Ba2 Mn1 Se6 Ti1 [P-3m1, No. 164], +2.25% biaxial strain in the (0001) plane, other dimensions held by DFT-r2SCAN (remark: not the ground state) => net magnetization 0.3 Bohr magnetons per atom
Ca1 F6 In1 V1 [P312, No. 149] by HSEsol => net magnetization 0.2 Bohr magnetons per atom